Formula & Space group & System & Theory & Result & measured \\
\hline
Al3Mo2PtW2 & Cmm2, No. 35 & - & HSE & computed energy gap 0.00 eV & - \\
Hf2Si & I4/mcm, No. 140 & - & r²SCAN & cell parameter a 6.559 Å; length of lattice vector c 5.169 Å; ρ 11.50 g/cm3; mean NN distance 2.723 Å; shortest Si–neighbor distance in the first coordination shell 2.584 Å; longest Si bond length in the first coordination shell 2.793 Å & a = 6.48, c = 5.21 Å (tetragonal), density = 11.685 g/cm³ (X-ray) \\
ordered MgSe0.8Te0.2 & R3m, No. 160 & - & DFT-LDA & directional harmonic mean hole mass ⟨1/mh*⟩⁻¹ 0.454 m_0 & - \\
BPtRh2Y & P4/mmm, No. 123 & constrained to the LaRh2PtB lattice & GGA-PBEsol & DOS within ~0.2 eV of EF 0.065 states/eV per atom & - \\
CaMgTe2 & P4/mmm, No. 123 & - & GGA-PBEsol & C33 94.26 GPa; C44 20.54 GPa; isotropic Poisson ratio (VRH) 0.247; longitudinal wave velocity of the polycrystalline aggregate 4.158 km s⁻¹; aggregate shear-wave velocity VS 2.411 km s⁻¹; elastic-constant Debye temperature TD 260.2 K & - \\
Ni3Si & Pm-3m, No. 221 & under uniaxial strain of +1% in the [110] direction & AM05 & DOS within ~0.2 eV of EF 0.560 states/eV per atom; mean magnitude of the group velocity on the Fermi surface 1.494 10⁵ m/s & - \\
Al2B6N5P3 & P3m1, No. 156 & - & GFN1-xTB (tight binding) & lowest optical phonon frequency at Γ (imaginary shown as negative) 81.18 cm⁻¹ & - \\
Mn2CoSn & F-43m & +2.4% uniaxial strain along [111] & MACE-MPA-0 (machine-learned potential) & mean atomic volume 14.0 Å3/atom & - \\